When C substituting for N in Ga1 N4 P1 Zn2 (space group No. 82) is calculated with r2SCAN with HSE06 band edges, the full width at half maximum of the emission band at 300 K for electron capture at charge 0 is 0.51 eV. We ran r2SCAN with HSE06 band edges on O substituting for N in Mo2 N7 Sr5 (space group No. 2) (crystallographic site 2i, (x, y, z) = (0.47, 0.35, 0.42)) (remark: further charges may be stable) and found that its transition level ε(+/0) measured from the VBM is 1.53 eV and its transition level ε(+/0) measured down from the CBM is 0.56 eV.